Simulation summary

Formula, System, Functional, Remark, Bond dissociation energy D_0 [eV]
unimolecular gas-phase decomposition of BF(OH) to BF + OH, -, CCSD(T)//ωB97X-D3(BJ), not checked against measurements, 3.90
gas-phase dissociation TeMe(SiH3) → TeMe + SiH3, -, r2SCAN-D4//ωB97X-D3(BJ), not checked against measurements, 2.47
unimolecular gas-phase decomposition of Ir(CO)(NO) to Ir(CO) + NO, -, PBE0-D3(BJ)//ωB97X-D3(BJ), not checked against measurements, 2.59
gas-phase dissociation GeH(vinyl) → GeH + C2H3, -, ωB97M-V//ωB97X-D3(BJ), not checked against measurements, 3.14
unimolecular gas-phase decomposition of SnCl2(C2H4) to SnCl2 + C2H4, -, B2GP-PLYP-D3(BJ)//ωB97X-D3(BJ), not checked against measurements, 0.37
gas-phase dissociation AlF3(PMe3) → AlF3 + PMe3, -, B2GP-PLYP-D3(BJ)//ωB97X-D3(BJ), not checked against measurements, 1.56
vapor-phase elimination of atomic F from MnO2F to give MnO2, -, ωB97M-V//ωB97X-D3(BJ), not checked against measurements; a ground state's spin is unsure, 4.26
gas-phase dissociation nOctSH → CH2CH2CH2CH2CH2CH2SH + C2H5, parent molecule: 1-octanethiol, PBE0-D3(BJ)//ωB97X-D3(BJ), not checked against measurements, 3.60
the gas-phase dissociation SiHF2 → SiF2 + H, -, B2GP-PLYP-D3(BJ)//ωB97X-D3(BJ), not checked against measurements, 1.75
the gas-phase dissociation IrOCl → IrCl + O, -, r2SCAN-D4//ωB97X-D3(BJ), not checked against measurements, 5.54
gas-phase dissociation Ta(OMe)5 → Ta(OMe)4 + OCH3, -, B2GP-PLYP-D3(BJ)//ωB97X-D3(BJ), not checked against measurements, 4.56
reaction TeS(g) → Te(g) + S(g), -, B2GP-PLYP-D3(BJ)//ωB97X-D3(BJ), not checked against measurements, 3.22